Compound  Space group  Functional  Result
TaScO4  #10  rVV10  modulus of rigidity (Hill average) 39.08 GPa; E_Hill 98.63 GPa; median optical transition energy 7.285 eV; ν_H 0.262
Zr2Pt2SiGe  Pmn21  PET-OMat-S (machine-learned potential)  modulus of rigidity (Hill average) 83.08 GPa; E_Hill 214.6 GPa; highest Gamma-point phonon wavenumber of the calculated cell 347.8 cm⁻¹; E_mix (ref. ZrPtSi and ZrPtGe, both Pnma) 0.329 meV per atom; ν_H 0.292; isotropic aggregate V_P 5.071 km s⁻¹